DFT results

- *CH3CO + *O → *CH2CO + *OH on Ru(0001): rev-vdW-DF2 (remark: the barrier may be too low, as DFT didn't follow the whole path) carbon-hydrogen distance in the activated complex (bond being broken) 1.61 Å, transition-state H–O distance for the bond being formed 1.10 Å, rigid-slab imaginary frequency at the first-order saddle point, given as a positive number 408 cm⁻¹, net charge on the adsorbate at the saddle point (Bader partitioning) -1.15 e, ZPE correction to E_a,fwd -0.13 eV
- the reaction CHC(O)O* → CC(O)O* + H* on Ir(211): rev-vdW-DF2 (remark: the saddle has no imaginary mode on a rigid slab; the saddle is mainly another motion than the bond's breaking) carbon-hydrogen distance in the activated complex (bond being broken) 1.17 Å, net charge on the adsorbate at the saddle point (Bader partitioning) -0.73 e, ZPE correction to E_a,fwd -0.07 eV
- *CH2C(O)CHC + *O → *CHC(O)CHC + *OH on Mo(110): rev-vdW-DF2 carbon-hydrogen distance in the activated complex (bond being broken) 1.65 Å, transition-state H–O distance for the bond being formed 1.12 Å, rigid-slab imaginary frequency at the first-order saddle point, given as a positive number 850 cm⁻¹, net charge on the adsorbate at the saddle point (Bader partitioning) -2.84 e, ZPE correction to E_a,fwd -0.13 eV
- CH3CHCH2(ads) → CH2CHCH2(ads) + H(ads) on the Rh(111) surface: rev-vdW-DF2 carbon-hydrogen distance in the activated complex (bond being broken) 1.34 Å, rigid-slab imaginary frequency at the first-order saddle point, given as a positive number 373 cm⁻¹, net charge on the adsorbate at the saddle point (Bader partitioning) -0.02 e, ZPE correction to E_a,fwd -0.13 eV